First-principles data

Ga-doped polar orthorhombic ZrO<sub>2</sub> (Pca2₁) with Ga on 6.25% of cation sites and charge-compensating vacancies on 1.56% of O sites, (001) film, 0% biaxial strain, one Zr<sub>30</sub>Ga<sub>2</sub>O<sub>63</sub> SQS
functional: r2SCAN+rVV10
remark: not checked against measurements
direction-averaged clamped-strain static permittivity: 28.2
out-of-plane static dielectric constant at fixed strain: 35.5
average ion-clamped dielectric constant ε<sub>∞</sub>: 4.98
static k value along the long a-axis at fixed strain: 21.2
static dielectric constant along b at fixed strain: 27.7
static k value along the polar c axis at fixed strain: 35.5

Ca-doped polar orthorhombic HfO<sub>2</sub> (Pca2₁) with Ca on 9.38% of cation sites and charge-compensating vacancies on 4.69% of O sites, fully relaxed Hf<sub>29</sub>Ca<sub>3</sub>O<sub>61</sub> supercell, one special quasi-random structure
functional: r2SCAN+rVV10
remark: the polar phase is strongly distorted; a more distorted form of the stress-free polar phase is lower; linear only in small fields
direction-averaged clamped-strain static permittivity: 24.8
static k value along the long a-axis at fixed strain: 20.4
static dielectric constant along b at fixed strain: 23.0
static k value along the polar c axis at fixed strain: 31.0

P42/nmc tetragonal HfO<sub>2</sub>, Eu on 12.5% of cation sites, compensating O vacancies on 3.12% of O sites, fully relaxed Hf<sub>28</sub>Eu<sub>4</sub>O<sub>62</sub> supercell, one special quasi-random structure
functional: r2SCAN+rVV10
remark: this method missed its lab check; the tetragonal cell is distorted, and is tetragonal only on average
direction-averaged clamped-strain static permittivity: 29.6
smallest principal value of ε<sub>r</sub>^S (static): 26.5
median principal value of the static relative permittivity tensor, constant strain: 28.1
ε<sub>max</sub>^S (static, largest principal value): 34.3

HfO<sub>2</sub> with the monoclinic P21/c crystal structure, on a (011) polar-phase template at -1% epitaxial strain, each phase in its own minimum-energy orientation
functional: DFT-LDA
remark: not checked against measurements
direction-averaged clamped-strain static permittivity: 20.3
static permittivity normal to the film (at fixed strain, with its long axis at about 45° to the film's normal, its twofold axis in the film's plane and the normal within its acute angle): 17.5
average ion-clamped dielectric constant ε<sub>∞</sub>: 4.97
smallest principal value of ε<sub>r</sub>^S (static): 15.3
median principal value of the static relative permittivity tensor, constant strain: 20.9
ε<sub>max</sub>^S (static, largest principal value): 24.8

Fe-doped m-ZrO<sub>2</sub> (P21/c), 12.5 cat% Fe, with 3.12% compensating O vacancies, fully relaxed Zr<sub>28</sub>Fe<sub>4</sub>O<sub>62</sub> supercell, one special quasi-random structure
functional: r2SCAN meta-GGA
direction-averaged clamped-strain static permittivity: 21.5
smallest principal value of ε<sub>r</sub>^S (static): 18.0
median principal value of the static relative permittivity tensor, constant strain: 22.5
ε<sub>max</sub>^S (static, largest principal value): 23.9

RP-phase Sr<sub>3</sub>Ti<sub>2</sub>O<sub>7</sub> with 2 Sn_Ti per 2 f.u., lowest arrangement found, stress-free, space group P21/m, the ideal Ruddlesden-Popper cell's axes a ≤ b, single domain at 0 K and fixed strain
functional: DFT-LDA
remark: the same calculation in r2SCAN+rVV10 missed its lab check
average total (electronic + ionic) dielectric constant: 25.2
ε<sub>a</sub>(0): 29.0
ε<sub>b</sub>(0): 29.0
static dielectric tensor component ε<sub>cc</sub>: 17.8

P42/nmc HfO<sub>2</sub> containing 6.25 cation% Y, 3.12 cation% Si and compensating vacancies on 1.56% of O sites, fully relaxed Hf<sub>29</sub>Y<sub>2</sub>SiO<sub>63</sub> supercell, one special quasi-random structure
functional: HSE06 hybrid DFT
remark: the same calculation in r2SCAN+rVV10 missed its lab check; the tetragonal cell is distorted, and is tetragonal only on average
direction-averaged clamped-strain static permittivity: 29.2
smallest principal value of ε<sub>r</sub>^S (static): 21.0
median principal value of the static relative permittivity tensor, constant strain: 30.8
ε<sub>max</sub>^S (static, largest principal value): 35.8

TiO<sub>2</sub>:Si (rutile, 1 Si_Ti in 8 f.u.), (001)-oriented film under -2% biaxial strain, space group C2/m, axes of the ideal rutile cell with a ≤ b, single domain, 0 K, constant strain
functional: GGA-PBEsol
remark: the same calculation in r2SCAN+rVV10 missed its lab check; undoped rutile TiO2 comes out much too soft
average total (electronic + ionic) dielectric constant: 97.1
static dielectric constant perpendicular to the film: 123
ε<sub>a</sub>(0): 84.2
ε<sub>b</sub>(0): 84.2
static dielectric tensor component ε<sub>cc</sub>: 123